First-principles data

1. amorphous TiO2 surface with an OH density of 4.1 nm⁻², (2,4-dimethylpentadienyl)(ethylcyclopentadienyl)ruthenium adsorbed, supercell area of 1.46 nm²: r2SCAN+rVV10 (remark: one patch of a glass that a learned potential made) shortest adsorbate–surface Ru–H distance (Ru of the adsorbate, H of the surface) 2.54 angstrom, net molecular charge in the adsorbed state (Bader partitioning) 0.10 e